Co(PF₃)₄ adsorbed on the P-precovered (5.1 nm⁻²), Co/Si-terminated CoSi(100) surface, 1.56 nm² cell / rev-vdW-DF2 (remark: this method missed its lab check on clean surfaces; the surface itself rearranges) / formation energy ΔE_f with respect to solid cobalt and gaseous HF, PH₃ and H₂: -7.62 eV
4H-SiC [P63mc], B on C's site next to a vacancy of C, on the quasi-cubic site of C and the quasi-cubic site of C, net spin 1 μB at charge 0 and 0 μB at charge -1 / HSE (remark: such values missed their lab check) / emission linewidth at 0 K for hole capture by the -1 charge state: 0.41 eV
parallel-stacked bilayer CdCl₂ sliding from AbC AbC to AbC BcA, sites lettered from the bottom, anions in capitals / rev-vdW-DF2 (remark: not checked against measurements) / fixed lattice constant (a = a_monolayer): 3.832 angstrom / maximum interlayer shear stress for sliding out of AbC AbC stacking: 236 MPa
Co1 Sn1 [P6/mmm], 1/3[112̄0](0001) slip, between atomic planes 2.10 Å apart / r²SCAN / magnitude of the slip vector: 5.239 angstrom
Si(SiH₃)₂F-SiH₃ + HF + H₃O⁺ (aqueous Si–Si cleavage, Si cluster model), 3 further explicit waters, etchant at 1 mol/L, its parts already together, associative path / r2SCAN-D4/SMD//B3LYP-D4 (remark: this method missed its lab check) / ΔG_RC relative to isolated reactants (T = 25 °C): 34.0 kJ/mol / ΔG of the adduct intermediate with respect to the separate reactants at 25 °C: 61.4 kJ/mol / ΔG‡ of TS2 for Si–Si scission with 3 H transfers at 25 °C, measured from the separated reactants: 132.2 kJ/mol / G(product complex) − G(separated reactants) at 25 °C: -60.4 kJ/mol
Ag solute at the bcc Mo Σ17(530)[001] STGB, substituting for Mo, 3.46 solute atoms per nm² / PBEsol + Landauer transport (remark: the same calculation in r2SCAN missed its lab check on pure metals' clean boundaries; may not be converged) / excess specific resistance relative to the clean boundary: 0.069 fΩ m² / AR: 0.880 fΩ m² / mean electron reflectance: 52.1 % / Landauer conductance per unit area: 0.5920 ×10¹⁵ S/m²
bare β-Mo2N(001), ordered monolayer of the amine C4H11N (R-NH2 → RNH2*, R = butyl), 3.69 molecules per nm², 2 per cell / r2SCAN+rVV10 on rev-vdW-DF2 geometries (remark: this kind of calculation missed its lab check; r2SCAN+rVV10's magnetism here may be an artefact; such changes were mostly too negative) / overlayer-induced change in work function ΔW: -2.06 eV
amorphous HfO₂ surface at a coverage of 6.7 OH per nm², N atom (bonded to 2 C and Hf, and to Hf of the surface) of intact adsorbed HfCp(NMe2)3, coverage 0.84 per nm² / PBEsol ΔSCF on r2SCAN+rVV10 geometries (remark: not checked against measurements; one small patch, and a learned potential made the glass; at best metastable, as a reacted form is lower; a bond of the surface opens) / N 1s binding-energy shift relative to gas-phase HfCp(NMe2)3 (N bonded to 2 C and Hf), averaged over 3 atoms of this kind: -0.21 eV
interstitial O near the interface of amorphous HfO2 on amorphous SiO2, 6.0 Å into the amorphous HfO2 from interface 1, bonded to 2 O at charge +2, bonded to 3 Hf at charge -2 / HSE (remark: one site in one model; the defect moves or rebonds away from this site; its depth differs with its charge; this method missed its lab check) / isotropic O-17 hyperfine coupling constant of the atom with the largest spin density, charge state -1: -52.6 MHz
glassy Ga₂O₃, O atom (bonded to 3 Ga; 2.39 Å from the defect) at an O vacancy with one H 2.5 Å away (charge -1; as H on metal; the missing O was bonded to 3 Ga; the metals nearest to the vacant site are Ga at 1.1 Å, Ga at 1.6 Å, Ga at 2.5 Å, Ga at 3.1 Å and Ga at 3.4 Å) / LAK on r2SCAN geometries (remark: such values missed their lab check; a learned potential made the glass; metals trap two of the electrons) / ¹⁷O quadrupole coupling constant (C_Q): 6.32 MHz
(101) surface of α-cristobalite SiO₂ with a single-silanol density of 4.9 nm⁻², O atom (in CHFeO2; bonded to C and Fe; accepting an H bond from O; one of 2 alike) of the adsorbed product of the step O-Fe(C5H5)* + HCOOH → O-Fe(O2CH)* + CpH (earlier: FeCp2 binds at O-H and loses Cp as CpH), coverage 0.61 per nm² / r2SCAN+rVV10 (remark: the product may have lower forms) / d(O–C): 1.26 angstrom / d(O–Fe): 2.19 angstrom / H-to-acceptor distance in the hydrogen bond received from oxygen: 1.76 angstrom / height above the topmost non-hydrogen atom of the adsorbate-free surface: 1.5 angstrom
amorphous indium-gallium oxide (1:5 In:Ga), Ga atom (bonded to 4 O at 1.81 to 1.88 Å) (the lower in coupling of 2 such), defect-free, quenched sample 6 / HSE06 on r2SCAN geometries (remark: such values missed their lab check; a learned potential made the glass; the sign means little, as η is near 1) / ⁷¹Ga quadrupole coupling constant (C_Q): -12.6 MHz
amorphous indium-gallium oxide (3:1 In:Ga), O atom (bonded to 3 In; 3.11 Å from the defect) at an O vacancy holding two H (charge 0; as two H on metals; the missing O was bonded to 4 In; nearest metals In at 2.2 Å, In at 2.2 Å, In at 2.2 Å, In at 2.4 Å and In at 3.7 Å) / r²SCAN (remark: not checked against measurements; a learned potential made the glass; with the core hole its sign may differ) / initial-state contribution to the O 1s binding energy shift from the average over O atoms in the defect-free film: -0.22 eV / defect-induced initial-state shift in the O 1s binding energy of the same atom: -0.12 eV
rhombohedral LN [R3c], K dopant on a Nb site / HSE / minimum K–O interatomic distance in charge state -2: 2.35 angstrom / K off-site displacement, q = -2: 0.41 angstrom / minimum K–O interatomic distance in charge state -4: 2.31 angstrom / K off-site displacement, q = -4: 0.14 angstrom
amorphous Ta₂O₅ surface at a coverage of 4.7 OH per nm², C atom (in C9H21O3Ti; bonded to H, O and 2 C; one of 3 alike) of the adsorbed product of the step O-H* + Ti(OiPr)4 → O-Ti(OiPr)3* + iPrOH, coverage 0.79 per nm² / HSE06 ΔSCF on r2SCAN+rVV10 geometries (remark: its lab check passed, but had no case like this; one small patch, and a learned potential made the glass; the surface is metastable, as it has a lower form; the product may have lower forms) / C 1s core ionization energy (relative to the vacuum level of the surface with no adsorbate, calibrated using one experimental peak): 291.06 eV
the reaction HF* → F* + H* on Si-terminated PtSi(011) (axes b < a < c) precovered with 5.7 F per nm², 1.58 nm² cell / optB88-vdW//rev-vdW-DF2 (remark: the same calculation in rev-vdW-DF2 missed its lab check on clean surfaces' barriers; the surface itself rearranges; the layer rearranges into a lower form than its reference; counts from the reactant's rearranged layer; the top may be too high, as its layer is in a higher form than the reactant's) / activation energy from the adsorbed reactant: 1.19 eV
β-Si₃N₄(0001) surface bearing 6.0 NH₂ and 6.0 NH per nm², with 1.3 HF per nm² adsorbed, 1.50 nm² cell / r2SCAN+rVV10 / modification-induced vacuum level shift, measured against the potential deep inside the slab: 0.08 eV
six-coordinate site of α-AlF₃(011̄2), reaction Al(acac)2* + F* + Hacac(g) → Al(acac)3* + HF(g) at a top Al atom (originally bonded to 6 F), 1.92 nm² cell / r2SCAN+rVV10 (remark: not checked against measurements; a state may be metastable; crowded by its periodic images) / reaction energy of ligand uptake: 0.87 eV
titanium disilicide (TiSi₂) [P6₂22], brittle cleavage parallel to the (0001) crystallographic plane, C40 structure, cut between atomic planes 2.19 Å apart, with Ti and Si outermost on both sides / PBEsol on rescaled r2SCAN geometries (remark: not checked against measurements) / relaxed W_sep (1×1 cell, total for the two surfaces): 4.00 J/m^2 / unrelaxed work of separation (both surfaces combined): 4.06 J/m^2 / σ_max of the rigid traction–separation curve (estimated at the r²SCAN peak position): 32.9 GPa
initially bare Cu(111), then modified (added Cl: 9.1 per nm²), recoil ejection of CuCl from the surface, kick along the outward normal to the group CuCl as a whole with ligands that it shared with its neighbours, which has 9 Cu-Cu, 2 Cu-Cl and 2 Cl-Cu bonds to the surface and whose Cu lies 1.60 Å below the highest atom, 0.66 nm² cell at 0 K / PBEsol on r2SCAN geometries (remark: the same calculation in r2SCAN missed its lab check on differences between elements' cohesive energies) / ΔE for removal of neutral CuCl to infinity (all atoms frozen): 4.54 eV
Si₅₂N₅₆H₁₆ supercell representing Si-rich amorphous SiN:H with 13 at% H, reaction Si-H + H2 → Si-H + H2 of one molecule with one Si-H bond, lowest found in a search over such bonds / r2SCAN on r2SCAN+rVV10 geometries (remark: the same calculation in r2SCAN+rVV10 missed its lab check on reaction energies; the glass is a bond-switching model; an exchange, so it measures only a rearrangement of the glass) / E(reacted glass) + E(gas-phase by-product) − E(pristine glass) − E(gas-phase reactant): 0.00 eV
initially bare InP(110), after adsorbing 4.1 O per nm², removal of one surface atom as In(g), 1.47 nm² cell / rev-vdW-DF2//r2SCAN+rVV10 (remark: not checked against measurements; a rebuilt layer, which a real surface needn't reach; an upper bound) / ΔE_removal at the most favorable site found, with any ligands drawn from the surface: 3.23 eV
non-crystalline In–Ga–Zn oxide with [In]:[Ga]:[Zn] = 3:2:1, In atom (bonded to 6 O at 2.10 to 2.57 Å), defect-free, quenched sample 8 / HSE06 on r2SCAN geometries (remark: such values missed their lab check, which had only other elements; a learned potential made the glass) / ¹¹⁵In quadrupolar coupling constant C_Q: 272 MHz
first transition state in the aqueous cleavage of the Si-O bond of Si(CH2CH2CF3)(OH)2-OSiH3 (a cluster model of a low-k film or a silane's monolayer) by acid hydrolysis with H3O⁺, 3 further explicit waters, etchant at 1 mol/L, associative path; at this point: Si-O forms and 2 H transfers / ωB97M-V/SMD//B3LYP-D4 / WBI of the Si–O bond to the leaving group: 0.46 / central Si atomic charge (IAO): 1.79 e / intrinsic atomic orbital (IAO) charge of the departing oxygen: -0.87 e / Wiberg index for the partially formed Si-O bond: 0.35